Computed values

The hop of a single Al impurity into an adjacent Ru vacancy in hexagonal ruthenium (space group P63/mmc, no. 194) (d = 2.7 Å, Δ(x, y, z) = (1, 1, 0) in fractional coordinates) was studied in RPBE + a wind-force scattering model (remark: the same calculation in r2SCAN missed its lab check; its sign is often wrong in transition metals), where its wind effective valence times resistivity, K, with the current parallel to the atomic jump (negative sign for a wind force along the electron flow) equals 68 micro-ohm cm.

Within LAK + a wind-force scattering model, the hop of a single W impurity into an adjacent Ir vacancy in cubic iridium (space group Fm-3m, no. 225) (d = 2.72 Å, Δ(x, y, z) = (0, 0.5, 0.5) in fractional coordinates) (remark: the same calculation in r2SCAN missed its lab check; its sign is often wrong in transition metals) is found to have a wind effective valence times resistivity, K, with the current parallel to the atomic jump (negative sign for a wind force along the electron flow) of 164 micro-ohm cm.

Within PBEsol + a wind-force scattering model, the vacancy-mediated Si self-diffusion jump in orthorhombic palladium monosilicide (space group Pnma, no. 62) (d = 3.61 Å, Δ(x, y, z) = (0.15, -0.5, -0.5) in fractional coordinates) (remark: the same calculation in r2SCAN missed its lab check; its sign is often wrong in transition metals) is found to have a wind effective valence times resistivity, K, with the current parallel to the atomic jump (negative sign for a wind force along the electron flow) of -110 micro-ohm cm.

The hop of a single Ni impurity into an adjacent Cu vacancy in cubic copper (space group Fm-3m, no. 225) (d = 2.53 Å, Δ(x, y, z) = (0, 0.5, 0.5) in fractional coordinates) was studied in PBEsol + a wind-force scattering model (remark: the same calculation in r2SCAN missed its lab check), where its wind effective valence times resistivity, K, with the current parallel to the atomic jump (negative sign for a wind force along the electron flow) equals -157 micro-ohm cm.

Within LAK + a wind-force scattering model, the vacancy-mediated Al self-diffusion jump in rhombohedral Al5Mo (space group R-3c, no. 167) (atom hops 2.76 Å into the 18e aluminum site from the 12c aluminum site, a shift of (0.32, 0.33, -0.09) in direct coordinates) (remark: the same calculation in r2SCAN missed its lab check; the calculated sign isn't robust; its sign is often wrong in transition metals) is found to have a wind effective valence times resistivity, K, with the current parallel to the atomic jump (negative sign for a wind force along the electron flow) of -7 micro-ohm cm.

The vacancy-mediated Ti self-diffusion jump in hexagonal pentatitanium trisilicide (space group P63/mcm, no. 193) (Ti(6g) → equivalent site, jump length 3.16 Å, fractional displacement (0, 0.25, 0.5)) was studied in PBEsol + a wind-force scattering model (remark: the same calculation in r2SCAN missed its lab check; may be far off, as the crystal has few carriers; not relaxed in its magnetic state; its sign is often wrong in transition metals), where its wind effective valence times resistivity, K, with the current parallel to the atomic jump (negative sign for a wind force along the electron flow) equals 108 micro-ohm cm.

Within r2SCAN + a wind-force scattering model, the vacancy-mediated Al self-diffusion jump in cubic AlIr (space group Pm-3m, no. 221) (d = 2.99 Å, Δ(x, y, z) = (1, 0, 0) in fractional coordinates) (remark: this method missed its lab check; the scattering model may not suit this case; the calculated sign isn't robust; its sign is often wrong in transition metals) is found to have a wind effective valence times resistivity, K, with the current parallel to the atomic jump (negative sign for a wind force along the electron flow) of -1 micro-ohm cm.

Within r2SCAN + a wind-force scattering model, the jump of one solute Mo atom into a neighboring Au vacancy in Au (space group Fm-3m) (2.92 Å jump with fractional vector 0, 0.5, 0.5) (remark: this method missed its lab check; the functionals differ widely; not relaxed in its magnetic state; may depend on the cell's size) is found to have a wind effective valence times resistivity, K, with the current parallel to the atomic jump (negative sign for a wind force along the electron flow) of -269 micro-ohm cm.

The vacancy-mediated Si self-diffusion jump in orthorhombic lutetium monosilicide (space group Cmcm, no. 63) (d = 2.47 Å, Δ(x, y, z) = (0, 0.16, -0.5) in fractional coordinates) was studied in PBEsol + a wind-force scattering model (remark: the same calculation in r2SCAN missed its lab check; its sign is often wrong in transition metals), where its wind effective valence times resistivity, K, with the current parallel to the atomic jump (negative sign for a wind force along the electron flow) equals 70 micro-ohm cm.

Within r2SCAN + a wind-force scattering model, the hop of a single Pd impurity into an adjacent Nb vacancy in cubic niobium (space group Im-3m, no. 229) (d = 2.86 Å, Δ(x, y, z) = (0.5, 0.5, 0.5) in fractional coordinates) (remark: this method missed its lab check; its sign is often wrong in transition metals) is found to have a wind effective valence times resistivity, K, with the current parallel to the atomic jump (negative sign for a wind force along the electron flow) of 47 micro-ohm cm.

The hop of a single Fe impurity into an adjacent Ta vacancy in cubic tantalum (space group Im-3m, no. 229) (d = 2.86 Å, Δ(x, y, z) = (0.5, 0.5, 0.5) in fractional coordinates) was studied in r2SCAN + a wind-force scattering model (remark: this method missed its lab check; its sign is often wrong in transition metals), where its wind effective valence times resistivity, K, with the current parallel to the atomic jump (negative sign for a wind force along the electron flow) equals 88 micro-ohm cm.

The jump of one host Al atom into a neighboring Al vacancy in RhAl (space group Pm-3m) (2.98 Å jump with fractional vector 1, 0, 0) was studied in RPBE + a wind-force scattering model (remark: the same calculation in r2SCAN missed its lab check; the calculated sign isn't robust; its sign is often wrong in transition metals), where its wind effective valence times resistivity, K, with the current parallel to the atomic jump (negative sign for a wind force along the electron flow) equals -4 micro-ohm cm.

The vacancy-mediated Al self-diffusion jump in orthorhombic Al3Ni (space group Pnma, no. 62) (migration between crystallographically equivalent aluminum sites (8d) 2.83 Å apart, Δr = (0, -0.39, 0) in reduced coordinates) was studied in PBEsol + a wind-force scattering model (remark: the same calculation in r2SCAN missed its lab check; its sign is often wrong in transition metals), where its wind effective valence times resistivity, K, with the current parallel to the atomic jump (negative sign for a wind force along the electron flow) equals -34 micro-ohm cm.

The vacancy-mediated Si self-diffusion jump in orthorhombic iridium monosilicide (space group Pnma, no. 62) (d = 3.61 Å, Δ(x, y, z) = (0.14, -0.5, -0.5) in fractional coordinates) was studied in r2SCAN + a wind-force scattering model (remark: this method missed its lab check; the crystal distorts easily, so it may depend on the cell; may depend on the cell's size; its sign is often wrong in transition metals), where its wind effective valence times resistivity, K, with the current parallel to the atomic jump (negative sign for a wind force along the electron flow) equals 277 micro-ohm cm, its electron-wind coefficient K = Z*_wind ρ for current along b (negative for a push along the electron flow) equals 46 micro-ohm cm and its electromigration wind coefficient K, ρ × Z*_wind, with j ∥ c (negative = force in the direction of electron flow) equals 362 micro-ohm cm.

The jump of one host Si atom into a neighboring Si vacancy in CaSi2 (space group R-3m) (3.87 Å jump with fractional vector 0, 1, 0, from the 6c Si site whose nearest neighbor is Si at 2.43 Å to an equivalent one) was studied in RPBE + a wind-force scattering model (remark: the same calculation in r2SCAN missed its lab check; the scattering model may not suit this case; may be far off, as the crystal has few carriers; the jump passes through an intermediate minimum), where its wind effective valence times resistivity, K, with the current parallel to the atomic jump (negative sign for a wind force along the electron flow) equals -204 micro-ohm cm.

Within PBEsol + a wind-force scattering model, the vacancy-mediated Al self-diffusion jump in tetragonal niobium trialuminide (space group I4/mmm, no. 139) (2.71 Å hop from the Al 4d site to a symmetry-equivalent site, Δr = (-0.5, 0.5, 0) in fractional coordinates, D022 phase) (remark: the same calculation in r2SCAN missed its lab check; the scattering model may not suit this case; may be far off, as the crystal has few carriers; its sign is often wrong in transition metals) is found to have a wind effective valence times resistivity, K, with the current parallel to the atomic jump (negative sign for a wind force along the electron flow) of -101 micro-ohm cm.

Within r2SCAN + a wind-force scattering model, the jump of one host Al atom into a neighboring Al vacancy in AuAl2 (space group Fm-3m) (3.01 Å jump with fractional vector 0, 0, 0.5) (remark: this method missed its lab check) is found to have a wind effective valence times resistivity, K, with the current parallel to the atomic jump (negative sign for a wind force along the electron flow) of -72 micro-ohm cm.

Within r2SCAN + a wind-force scattering model, the vacancy-mediated Si self-diffusion jump in orthorhombic dinickel silicide (space group Pnma, no. 62) (d = 3.2 Å, Δ(x, y, z) = (0.42, -0.5, -0.23) in fractional coordinates) (remark: this method missed its lab check; its sign is often wrong in transition metals) is found to have a wind effective valence times resistivity, K, with the current parallel to the atomic jump (negative sign for a wind force along the electron flow) of 44 micro-ohm cm, an electron-wind coefficient K = Z*_wind ρ for current along a (negative for a push along the electron flow) of 100 micro-ohm cm, an electron-wind coefficient K = Z*_wind ρ for current along b (negative for a push along the electron flow) of -44 micro-ohm cm and an electromigration wind coefficient K, ρ × Z*_wind, with j ∥ c (negative = force in the direction of electron flow) of 70 micro-ohm cm.

The vacancy-mediated Al self-diffusion jump in tetragonal Al3Os2 (space group I4/mmm, no. 139) (Al(4e) → equivalent Al(4e), d = 2.68 Å, jump vector (-0.5, -0.5, 0.11) in units of a, b, c) was studied in PBEsol + a wind-force scattering model (remark: the same calculation in r2SCAN missed its lab check; its sign is often wrong in transition metals), where its wind effective valence times resistivity, K, with the current parallel to the atomic jump (negative sign for a wind force along the electron flow) equals -119 micro-ohm cm.

The vacancy-mediated Al self-diffusion jump in cubic AlPt (space group P213, no. 198) (d = 3.02 Å, Δ(x, y, z) = (-0.19, 0.31, 0.5) in fractional coordinates) was studied in LAK + a wind-force scattering model (remark: the same calculation in r2SCAN missed its lab check; its sign is often wrong in transition metals), where its wind effective valence times resistivity, K, with the current parallel to the atomic jump (negative sign for a wind force along the electron flow) equals -44 micro-ohm cm.

Within PBEsol + a wind-force scattering model, the hop of a single Al impurity into an adjacent Ag vacancy in cubic silver (space group Fm-3m, no. 225) (d = 2.9 Å, Δ(x, y, z) = (0, 0.5, 0.5) in fractional coordinates) (remark: the same calculation in r2SCAN missed its lab check) is found to have a wind effective valence times resistivity, K, with the current parallel to the atomic jump (negative sign for a wind force along the electron flow) of -224 micro-ohm cm.

Within PBEsol + a wind-force scattering model, the jump of one host Pd atom into a neighboring Pd vacancy in Pd2Al3 (space group P-3m1) (2.93 Å jump with fractional vector 0.33, 0.67, -0.31) (remark: the same calculation in r2SCAN missed its lab check; its sign is often wrong in transition metals) is found to have a wind effective valence times resistivity, K, with the current parallel to the atomic jump (negative sign for a wind force along the electron flow) of -279 micro-ohm cm.

Within RPBE + a wind-force scattering model, the vacancy-mediated Si self-diffusion jump in orthorhombic platinum silicide (space group Pnma, no. 62) (d = 3.41 Å, Δ(x, y, z) = (-0.5, 0, 0.33) in fractional coordinates) (remark: the same calculation in r2SCAN missed its lab check; the crystal distorts easily, so it may depend on the cell; its sign is often wrong in transition metals) is found to have a wind effective valence times resistivity, K, with the current parallel to the atomic jump (negative sign for a wind force along the electron flow) of -41 micro-ohm cm.

The jump of one host Al atom into a neighboring Al vacancy in HfAl (space group Cmcm) (2.62 Å jump with fractional vector 0, 0.14, 0.5) was studied in RPBE + a wind-force scattering model (remark: the same calculation in r2SCAN missed its lab check; its sign is often wrong in transition metals), where its wind effective valence times resistivity, K, with the current parallel to the atomic jump (negative sign for a wind force along the electron flow) equals -83 micro-ohm cm.

Within PBEsol + a wind-force scattering model, the jump of one solute Pt atom into a neighboring W vacancy in W (space group Im-3m) (2.74 Å jump with fractional vector 0.5, 0.5, 0.5) (remark: the same calculation in r2SCAN missed its lab check; its sign is often wrong in transition metals) is found to have a wind effective valence times resistivity, K, with the current parallel to the atomic jump (negative sign for a wind force along the electron flow) of -256 micro-ohm cm.

Within r2SCAN + a wind-force scattering model, the vacancy-mediated Y self-diffusion jump in hexagonal Al3Y (space group P63/mmc, no. 194) (d = 4.29 Å, Δ(x, y, z) = (0.33, 0.67, 0.5) in fractional coordinates) (remark: this method missed its lab check; may depend on the cell's size; its sign is often wrong in transition metals) is found to have a wind effective valence times resistivity, K, with the current parallel to the atomic jump (negative sign for a wind force along the electron flow) of -259 micro-ohm cm, an electromigration wind coefficient K, ρ × Z*_wind, with j ∥ c (negative = force in the direction of electron flow) of -252 micro-ohm cm and an electromigration wind-force coefficient K, Z*_wind·ρ, current ⊥ c (negative when the force is along the electron flow) of -262 micro-ohm cm.

The vacancy-mediated Ti self-diffusion jump in tetragonal titanium trialuminide (space group I4/mmm, no. 139) (D0_22, d = 3.83 Å, Δ(x, y, z) = (0, -1, 0) in fractional coordinates) was studied in r2SCAN + a wind-force scattering model (remark: this method missed its lab check; another atom leaves its site on the way; its sign is often wrong in transition metals), where its wind effective valence times resistivity, K, with the current parallel to the atomic jump (negative sign for a wind force along the electron flow) equals -666 micro-ohm cm.

The vacancy-mediated Al self-diffusion jump in orthorhombic AlZr (space group Cmcm, no. 63) (d = 4.28 Å, Δ(x, y, z) = (1, -0.14, 0.5) in fractional coordinates) was studied in PBEsol + a wind-force scattering model (remark: the same calculation in r2SCAN missed its lab check; not relaxed in its magnetic state; may depend on the cell's size; another atom leaves its site on the way; its sign is often wrong in transition metals), where its wind effective valence times resistivity, K, with the current parallel to the atomic jump (negative sign for a wind force along the electron flow) equals -136 micro-ohm cm.

Within PBEsol + a wind-force scattering model, the jump of one host Al atom into a neighboring Al vacancy in Ni2Al3 (space group P-3m1) (2.73 Å jump with fractional vector 0.33, 0.67, -0.3, from the 2d Al site to an equivalent one) (remark: the same calculation in r2SCAN missed its lab check; its sign is often wrong in transition metals) is found to have a wind effective valence times resistivity, K, with the current parallel to the atomic jump (negative sign for a wind force along the electron flow) of -129 micro-ohm cm.

Within RPBE + a wind-force scattering model, the hop of a single Nb impurity into an adjacent Mo vacancy in cubic molybdenum (space group Im-3m, no. 229) (d = 2.73 Å, Δ(x, y, z) = (0.5, 0.5, 0.5) in fractional coordinates) (remark: the same calculation in r2SCAN missed its lab check; its sign is often wrong in transition metals) is found to have a wind effective valence times resistivity, K, with the current parallel to the atomic jump (negative sign for a wind force along the electron flow) of 82 micro-ohm cm.

The jump of one host Zr atom into a neighboring Zr vacancy in Zr2Si (space group I4/mcm) (2.96 Å jump with fractional vector -0.32, -0.32, 0) was studied in RPBE + a wind-force scattering model (remark: the same calculation in r2SCAN missed its lab check; not relaxed in its magnetic state; its sign is often wrong in transition metals), where its wind effective valence times resistivity, K, with the current parallel to the atomic jump (negative sign for a wind force along the electron flow) equals 269 micro-ohm cm.

The vacancy-mediated Al self-diffusion jump in tetragonal zirconium trialuminide (space group I4/mmm, no. 139) (D0_23 phase, 2.83 Å hop between symmetry-equivalent Al sites (Wyckoff 4c), jump vector (-0.5, -0.5, 0) in fractional coordinates) was studied in LAK + a wind-force scattering model (remark: the same calculation in r2SCAN missed its lab check; the calculated sign isn't robust; its sign is often wrong in transition metals), where its wind effective valence times resistivity, K, with the current parallel to the atomic jump (negative sign for a wind force along the electron flow) equals -10 micro-ohm cm.